| Compound | Symmetry | Case | Method | Remark | Result |
|---|---|---|---|---|---|
| Sc2Bi3SbTe9 | P1 | neutral Te-on-Sc antisite (site 2 of 2), 30-atom cell, from the pure elements | r²SCAN+D3(BJ) | - | E_f 4.28 eV |
| orthorhombic Mg4SnSe5 | Imm2 | - | DFT (PBEsol) | - | formation energy per atom -0.97 eV atom⁻¹ |
| cubic LiTaCoGa | F-43m | - | MACE-MPA-0 (machine-learned potential) | - | shear modulus (VRH average) 93.42 GPa; Young's modulus E in the Hill approximation 238.1 GPa; c11 263.8 GPa; c12 132.1 GPa; c44 118.1 GPa; VRH Poisson's ratio 0.275 |
| hexagonal Zr3CoNi2Al3 | P-62m | - | PET-OMat-S (machine-learned potential) | - | c44 80.58 GPa; VRH Poisson's ratio 0.318; longitudinal wave velocity of the polycrystalline aggregate 5.769 km s⁻¹; transverse acoustic velocity v_T in polycrystalline form 2.982 km s⁻¹; Debye temperature Θ_D from the average sound velocity 394.9 K |
| β1-Cu₃Al | - | substitutional bismuth on the aluminum site, 1-in-8 replacement | r2SCAN meta-GGA | doubtful | substitutional energy 2.63 eV |
| double perovskite Sr2CoNbO6 | Fm-3m | neutral strontium-on-niobium antisite (Sr_Nb), 40-atom supercell | r2SCAN meta-GGA | - | net spin magnetisation per cell 9.001 Bohr magnetons; highest spin magnetic moment among all atomic sites 2.244 Bohr magnetons |
| (0 1 0) monoclinic SrMg3SnN4 surface | Cm | 6.9 Å thin film | HSEsol | - | ionization potential (IP) 4.39 eV |
| tetragonal Zr4NiGa | P4/mcc | - | DFT-LDA | - | density of states within about 0.4 eV of the Fermi energy 1.282 states/eV per atom |
| monoclinic La6AsS5 | C2/m | - | DFT (PBEsol) | - | atomic volume 25.1 Å³ per atom |
| La6CuSe5 | C2/m | neutral La vacancy (site 2 of 2), 36-atom cell | HSEsol | - | density of states within about 0.4 eV of the Fermi energy 0.488 states/eV per atom |
| (1 0 0) tetragonal Hf3Al2 surface | P42/mnm | 15.0 Å thin film | r2SCAN meta-GGA | - | mean nearest-neighbour (NN) spacing 2.755 Å; slab thickness between the outermost nuclei 14.04 Å; shortest interatomic distance 2.592 Å |
| orthorhombic SrPtZn | Pnma | - | DFT (PBEsol) | - | atomic volume 21.1 Å³ per atom |
| rhombohedral Ca2Mg3Pd | R-3m | - | AM05 | - | density of states within about 0.4 eV of the Fermi energy 0.628 states/eV per atom |
| (1 1 0) tetragonal Sc3AgIn2 surface | P4/mmm | 9.5 Å thin film | HSE06 hybrid DFT | - | E_vac − E_F 3.87 eV |
| NbRuCo4 | F-43m | Zr substituting for Nb, 1 in 4 | DFT (PBEsol) | - | density of states within about 0.4 eV of the Fermi energy 1.312 states/eV per atom; near-E_F spin polarization -38.80 %; net spin magnetisation per cell 23.89 Bohr magnetons; highest spin magnetic moment among all atomic sites 1.429 Bohr magnetons |
| Zr2B | R3m | (11-20) surface, 9.5 Å film | PET-OMAD-S (machine-learned potential) | doubtful: the cells may differ in a second way, such as a distortion that only some of them made, so their differences needn't come from the stated change | γ_surf 2.06 J m-2 |
| (1 0 0) orthorhombic Y2Se2Te surface | Immm | 8.4 Å thin film | DFT (PBEsol) | - | ionization potential (IP) 4.62 eV |
| orthorhombic Ca4Al3Si | Pmm2 | - | BEEF-vdW | - | density of states within about 0.4 eV of the Fermi energy 0.578 states/eV per atom |
| Zr5Ti4Ir4 | I4/m | (101) surface, 11.9 Å film | MS1 | doubtful: it includes the strain energy of another functional's geometry | γ_surf 2.01 J m-2 |
| (1 0 0) tetragonal MoGeSi surface | P4/nmm | 5.1 Å thin film | r2SCAN meta-GGA | - | density of states within about 0.2 eV of the Fermi energy 0.639 states/eV per atom |
| chalcopyrite CdSnAs2 | I-42d | W substituting for Cd, 1 in 8 | DFT-LDA | doubtful: it includes the strain energy of another functional's geometry | substitutional energy 2.66 eV |
| monoclinic La2CuSi2 | C2/m | - | r2SCAN meta-GGA | - | lattice parameter a 11.23 Å; b-axis lattice constant 4.263 Å; cell parameter along the c axis 10.84 Å |
| monoclinic YSc3In3N7 | Cm | - | DFT-LDA | - | theoretical largest gap near E_F 1.263 eV; theoretical HOMO-LUMO energy gap ΔE_HL 1.263 eV |
| VSnS4 | C2/m | sheet, 2 layers | rVV10 | - | E_vac − E_F 6.16 eV |